K₄Ru₂OCl₁₀ [I4/mmm, No. 139], Ca-on-K substitution (12-fold site), 12.5% Ca by DFT (PBEsol) -> cell spin magnetic moment 1 Bohr magnetons, largest local magnetic moment (spin contribution) 0.154 Bohr magnetons
ZrTiS₄ [C2/m, No. 12], Br-on-S substitution (next to 2 Ti and 1 Zr), 1 in 24 by DFT-LDA (remark: doubtful) -> cell spin magnetic moment 0.014 Bohr magnetons, largest local magnetic moment (spin contribution) 0.003 Bohr magnetons
Mg₂SiO₄ [Cmc2₁, No. 36], Ru-on-Si substitution, 1 in 6 by mBEEF -> cell spin magnetic moment 1.999 Bohr magnetons
K₂NaTlI₄ [P2/m, No. 10], neutral missing I atom (next to 3 K, 2 Na and 1 Tl), 32-atom cell by optB88-vdW -> cell spin magnetic moment 1 Bohr magnetons, largest local magnetic moment (spin contribution) 0.454 Bohr magnetons
CaCuW2O8 [P-1], neutral O vacancy (site 3 of 4), 36-atom cell by DFT (PBEsol) -> cell spin magnetic moment 1 Bohr magnetons, largest local magnetic moment (spin contribution) 0.444 Bohr magnetons
double perovskite Ca₂MnWO₆, Nb-on-W substitution, 1 in 4 by r2SCAN meta-GGA (remark: not the ground state) -> cell spin magnetic moment 19 Bohr magnetons, largest local magnetic moment (spin contribution) 4.200 Bohr magnetons
CaSc4NiO8 [R3m], F substituting for O (next to 1 Ni and 3 Sc), 1 in 16 by r2SCAN meta-GGA -> cell spin magnetic moment 3 Bohr magnetons, largest local magnetic moment (spin contribution) 1.665 Bohr magnetons
beta-Ga₂O₃, Fe-on-Ga substitution (6-fold site), 1 in 16 by DFT (PBEsol) -> cell spin magnetic moment 5 Bohr magnetons, largest local magnetic moment (spin contribution) 3.877 Bohr magnetons
Cs₄Cl₃Br [Pm3̄m, No. 221], Se-on-Br substitution, 1 in 4 by PBEsol+D3(BJ) -> cell spin magnetic moment 1 Bohr magnetons, largest local magnetic moment (spin contribution) 0.753 Bohr magnetons
Ti₃TaCoAl₅ [P4mm, No. 99], neutral missing Ta atom, 40-atom cell by AM05 (remark: doubtful) -> cell spin magnetic moment 0.016 Bohr magnetons
Na₂SrO₂ [P3̄m1, No. 164], La-on-Sr substitution, 1 in 6 by r2SCAN meta-GGA (remark: doubtful) -> cell spin magnetic moment 0.302 Bohr magnetons, largest local magnetic moment (spin contribution) 0.005 Bohr magnetons
Ba2SiO2S2 [P21/m], Cl substituting for S (5-fold site), 1 in 8 by PBEsol+SOC -> cell spin magnetic moment 0.999 Bohr magnetons, largest local magnetic moment (spin contribution) 0.193 Bohr magnetons, largest single-atom μ_orb (magnitude) 0.001 Bohr magnetons
CuIn₂Se₃Cl [P1, No. 1], neutral missing Cl atom, 35-atom cell by DFT (PBEsol) (remark: doubtful) -> cell spin magnetic moment 0.490 Bohr magnetons, largest local magnetic moment (spin contribution) 0.070 Bohr magnetons
CsB3H3 [Fm-3m], neutral Cs interstitial, 28-atom cell by r2SCAN meta-GGA (remark: doubtful) -> cell spin magnetic moment 0.338 Bohr magnetons, largest local magnetic moment (spin contribution) 0.019 Bohr magnetons
rock-salt GaN [Fm-3m], Cd substituting for Ga, 1 in 27 by r2SCAN meta-GGA (remark: doubtful) -> cell spin magnetic moment 0.556 Bohr magnetons, largest local magnetic moment (spin contribution) 0.048 Bohr magnetons
Rb₂KRhCl₆ [P3̄m1, No. 164], Te-on-Cl substitution, 1 in 18 by DFT (PBEsol) -> cell spin magnetic moment 1 Bohr magnetons, largest local magnetic moment (spin contribution) 0.360 Bohr magnetons
Ba₃ScFe₂O₉ [P3̄m1, No. 164], neutral missing Ba atom (site 2 of 2), 30-atom cell by HISS -> cell spin magnetic moment 12 Bohr magnetons, largest local magnetic moment (spin contribution) 3.145 Bohr magnetons
MoMnF₅ [C2/c, No. 15], neutral missing F atom (site 2 of 3), 28-atom cell by r2SCAN meta-GGA -> cell spin magnetic moment 7.001 Bohr magnetons, largest local magnetic moment (spin contribution) 4.597 Bohr magnetons
Re₂SeTe₃ [P1̄, No. 2], neutral Re self-interstitial, 36-atom cell by HLE16 -> cell spin magnetic moment 0.996 Bohr magnetons, largest local magnetic moment (spin contribution) 0.811 Bohr magnetons
Ba₄SrAu₂O₈ [I4/mmm, No. 139], neutral Ba self-interstitial, 30-atom cell by r2SCAN meta-GGA -> cell spin magnetic moment 1.992 Bohr magnetons, largest local magnetic moment (spin contribution) 0.443 Bohr magnetons
Cd₆S₄SeTe [P1, No. 1], Mn-on-Cd substitution (next to 2 S, 1 Se and 1 Te), 1 in 12 by PBEsol+SOC -> cell spin magnetic moment 5 Bohr magnetons, largest local magnetic moment (spin contribution) 4.227 Bohr magnetons, largest single-atom μ_orb (magnitude) 0.014 Bohr magnetons
VW₂TaS₈ [P3m1, No. 156], neutral missing W atom (site 1 of 2), 36-atom cell by HSE06+D3(BJ) (remark: doubtful) -> cell spin magnetic moment 5.724 Bohr magnetons
Tl2CuAsO4 [P21], Si substituting for As, 1 in 4 by vdW-DF2 -> cell spin magnetic moment 1.002 Bohr magnetons, largest local magnetic moment (spin contribution) 0.362 Bohr magnetons
Ga₂SiS [I4̄2d, No. 122], Zn-on-Ga substitution, 1 in 20 by DFT-LDA (remark: doubtful) -> cell spin magnetic moment 0.158 Bohr magnetons, largest local magnetic moment (spin contribution) 0.014 Bohr magnetons
Cs₂ScCoBr₆ [P3̄m1, No. 164], neutral Cs self-interstitial, 30-atom cell by DFT (PBEsol) -> cell spin magnetic moment 4.999 Bohr magnetons, largest local magnetic moment (spin contribution) 1.819 Bohr magnetons
MgNiO₂ [Pmmm, No. 47], Fe-on-Ni substitution, 1 in 8 by r²SCAN+rVV10 -> cell spin magnetic moment 2 Bohr magnetons, largest local magnetic moment (spin contribution) 3.405 Bohr magnetons
MgNiP₂O₇ [C2, No. 5], As-on-O substitution (site 1 of 4), 1 in 21 by PBEsol+SOC -> cell spin magnetic moment 6.99 Bohr magnetons, largest local magnetic moment (spin contribution) 1.637 Bohr magnetons, largest single-atom μ_orb (magnitude) 0.176 Bohr magnetons
CaCrF₅ [C2/c, No. 15], O-on-F substitution (site 2 of 3), 1 in 20 by r2SCAN meta-GGA -> cell spin magnetic moment 11 Bohr magnetons, largest local magnetic moment (spin contribution) 2.520 Bohr magnetons
LaYO2 [R-3m], Ti substituting for Y, 1 in 7 by r2SCAN meta-GGA (remark: doubtful: the moment doesn't fit the electron count, so bands are partly filled on this k-mesh) -> cell spin magnetic moment 1.223 Bohr magnetons, largest local magnetic moment (spin contribution) 0.772 Bohr magnetons
MgZnS₂ [Pmn2₁, No. 31], Al-on-Zn substitution, 1 in 16 by r2SCAN meta-GGA (remark: doubtful) -> cell spin magnetic moment 0.250 Bohr magnetons, largest local magnetic moment (spin contribution) 0.021 Bohr magnetons
In₄Al₂P₃As₃ [P3m1, No. 156], Pb-on-Al substitution (site 1 of 2), 1 in 8 by r²SCAN+rVV10 (remark: doubtful: the moment doesn't fit the electron count, so bands are partly filled on this k-mesh) -> cell spin magnetic moment 0.713 Bohr magnetons, largest local magnetic moment (spin contribution) 0.084 Bohr magnetons
wolframite-type NiMoO₄, Zr-on-Ni substitution, 1 in 4 by GAM (remark: not the ground state) -> cell spin magnetic moment 3.999 Bohr magnetons, largest local magnetic moment (spin contribution) 1.337 Bohr magnetons